DFT results

HgCd$_{2}$SeTe$_{2}$ (No. 156), Hg$_{\mathrm{Se}}$ (q = 0), 24-atom host supercell | HSE06+D3(BJ) | calculated widest DOS gap near the Fermi level E$_{F}$: 0.388 eV
Janus SnSSe, Sn$_{\mathrm{Se}}$ (q = 0), 27-atom cell, μ$_{i}$ = μ$_{i}$(pure element) | SevenNet-l3i5+D3(BJ) (machine-learned potential) | defect formation energy: 0.79 eV
SnO (Pmn21), sheet, 4 layers | HSEsol | calculated minimum vertical band gap: 2.955 eV; vs experiment: bulk SnO (P4/nmm): smallest direct gap 2.27 eV
HfMoCN (P3m1), (11-20) surface, 5.9 Å film | LDA | E$_{surf}$: 3.10 J/m2
Ti$_{3}$ScN$_{4}$ (No. 221) | PBE | E$_{f}$: -1.76 eV per atom
AlGa$_{7}$As$_{8}$ (No. 6), As$_{\mathrm{Ga}}$ (q = 0) (site 5 of 5), 32-atom host supercell | r2SCAN+D4 | calculated widest DOS gap near the Fermi level E$_{F}$: 0.470 eV | calculated HOMO-LUMO gap: 0.470 eV
K3Ta2NbO9 (P4/mmm), neutral F interstitial, 30-atom cell | r2SCAN | net spin magnetization integrated over the cell: 1 Bohr magnetons | maximum local spin moment: 0.531 Bohr magnetons
GeSi$_{9}$ (No. 8), In$_{\mathrm{Si}}$ (site 3 of 9), substituted fraction x = 1/27 | SevenNet-0 (machine-learned potential) | substitutional energy: 0.56 eV